non-crystalline In-Ga oxide of metal composition In:Ga = 1:5, O atom (bonded to 3 Ga; 3.15 Å from the defect) at an O vacancy holding one H (charge -1; as H on metal; the missing O was bonded to 1 In and 2 Ga; nearest metals Ga at 1.4 Å, Ga at 1.6 Å, In at 2.4 Å, Ga at 2.8 Å and Ga at 3.4 Å) | HSE06 on r2SCAN geometries (remark: such values missed their lab check; a learned potential made the glass; metals trap two of the electrons, and in HSE06 such forms are almost never as stable as charge +1) | ¹⁷O QCC (C_Q) 4.62 MHz
the reaction SiBr* + H* → HBr* + Si* on Si-terminated Mo5Si3(110) | harmonic transition-state theory on optB88-vdW//rev-vdW-DF2 (remark: the same calculation in rev-vdW-DF2 missed its lab check on barriers) | log10 of the forward rate coefficient in s⁻¹ per surface site at 200 °C, for unit coverages of the reactants -6.0 | log10 of the forward rate coefficient in s⁻¹ per surface site at 300 °C, for unit coverages of the reactants -2.6 | log10 of the forward rate coefficient in s⁻¹ per surface site at 400 °C, for unit coverages of the reactants -0.2 | log10 of the reverse reaction rate per site in s⁻¹ at unit coverages and 300 °C 11.9
gaseous Cu(nacnac)(CNMe), name: (N,N'-dimethyl-2,4-pentanediiminato)(methyl isocyanide)copper | PBE0-D3(BJ)//ωB97X-D3(BJ) (remark: not checked against measurements; the ion is at best metastable) | vertical detachment energy of the anion 0.62 eV
amorphous phase of In-Ga-Zn-O with 1:4:1 cation stoichiometry, Ga atom (bonded to 4 O at 1.84 to 1.90 Å), defect-free, quenched sample 6 | HSE06 on r2SCAN geometries (remark: such values missed their lab check; a learned potential made the glass) | quadrupole interaction constant C_Q of the ⁷¹Ga nucleus -20.2 MHz
W diffusion in bulk hcp Ru | RPBE (remark: the same calculation in r2SCAN missed its lab check) | activation energy for diffusion (including any defect formation energy) 4.90 eV
Sn at the Σ5 (001) twist grain boundary in fcc Ir, one solute atom per 0.74 nm² | RPBE (remark: the same calculation in r2SCAN missed its lab check) | min E_seg vs. substitutional solute in bulk Ir (E_seg < 0: segregation favored) -0.86 eV
the aqueous cleavage of the Si-Cl bond of Si(SiH3)3-Cl (a cluster model of silicon after a halogen's etch) by OH⁻, 2 further explicit waters, etchant at 1 mol/L, direct path with no adduct | B3LYP-D4/C-PCM (remark: this method missed its lab check; rough, as its top isn't a saddle) | free energy rise between the two structures that determine the ωB97M-V barrier (25 °C) 36.3 kJ mol⁻¹
cadmium-doped GaAlAs2 (P-4m2) with [Cd_Ga] = 1.4×10²¹ cm⁻³ (12.5% of that sublattice), ordered alloy, periodic array of neutral dopants, at the undoped r2SCAN lattice, no spin-orbit coupling | HSE06 on r2SCAN geometries (remark: this method missed its lab check) | theoretical shift in band-gap energy when the undoped host is given as many holes, balanced by a uniform negative background charge -0.009 eV | optical bandgap increase of the undoped host with as many holes in a homogeneous neutralizing background 0.376 eV | m*_h,opt of the undoped host at matched carrier density with jellium compensation 0.494 m₀ | unscreened intraband plasma energy ħω_p of the undoped host cell charged with an equal number of holes in jellium 1.95 eV
an extra Bi atom in porous organosilicate glass (SiCOH) with two methyl groups to three Si, mean over cells' lowest sites | r2SCAN+rVV10 on r2SCAN geometries (remark: not checked against measurements; the glass is a bond-switching model) | double donor level (+2/+1) above E_v 0.82 eV | donor level (+1/0) above E_v 2.46 eV | acceptor level (0/-1) above E_v 5.00 eV
out-diffusion of boron at the (110) face of niobium, 1.6 B atoms/nm², from its most stable site 2.15 to 4.3 Å deep to that up to 2.15 Å deep | RPBE on rescaled rev-vdW-DF2 geometries (remark: not checked against measurements) | zero-point-exclusive overall barrier height 1.14 eV
4H-silicon carbide, C-site P adjacent to Si-site vanadium, 4H polytype, charge +1, Cs but nearly C3v symmetry, atom: the defect's P, with 3 Si and 1 V as neighbours | r2SCAN | on-site force constant along the stiffest axis (all other atoms fixed) 23.3 eV/Å² | second-largest eigenvalue of the single-atom Hessian (all other atoms frozen) 22.9 eV/Å² | on-site IFC (softest axis, other atoms fixed) 21.5 eV/Å²
zinc-blende gallium arsenide [F-43m, no. 216], Pt_{Ga} defect, charge -2, spin 1/2, about Cs symmetry, nucleus: Pt with 4 As at 2.41 to 2.42 Å, part of the defect and with the most spin | HSE06 (remark: transition-metal guests' couplings missed their lab check; much of the isotropic part may be the PAW potential's error; the orbital term is left out, and may be large) | ¹⁹⁵Pt hyperfine A-tensor eigenvalue closest to zero 308 MHz | platinum-195 hyperfine interaction principal value of second-largest magnitude -331 MHz | largest-magnitude principal value of the ¹⁹⁵Pt hyperfine tensor -481 MHz | core contribution to the ¹⁹⁵Pt Fermi-contact term (A_1c) -607 MHz
originally adsorbate-free diamond(100) with rows of non-buckled dimers in 2×1 order, with 7.9 Cl nm⁻² added by adsorption, removal of one surface atom as CCl(g), 1.01 nm² cell | rev-vdW-DF2//r2SCAN+rVV10 (remark: not checked against measurements; an upper bound; its electronic state is in doubt; r2SCAN+rVV10's magnetism here may be an artefact) | minimum removal energy over the sites sampled, any ligands coming from the surface 8.20 eV
Ag_1 on clean MgO(100) | transition-state theory on PBEsol with r2SCAN+rVV10's prefactor (remark: the same calculation in r2SCAN+rVV10 missed its lab check on barriers) | hopping rate per path in the easiest direction at 25 °C 1.9e+09 s⁻¹ | hopping rate per path in the easiest direction at 100 °C 6e+09 s⁻¹ | hopping rate per path in the easiest direction at 250 °C 2.3e+10 s⁻¹
gas-phase oxidative addition of SiH2Cl2 to Cu(acac) to give Cu(SiH2Cl)(acac)Cl, acac: acetylacetonate | ωB97M-V on a saddle from the learned potential OrbMol-v2 (remark: not checked against measurements; DFT didn't confirm this saddle) | triplet transition-state electronic energy versus separated reactants 165.2 kJ mol⁻¹
K atom inserted into amorphous SnO2, charge +1, mean over cells | DD-PBE0 on r2SCAN geometries (remark: not checked against measurements; a learned potential made the glass) | barrier for 10 Å migration out of its deepest site 3.74 eV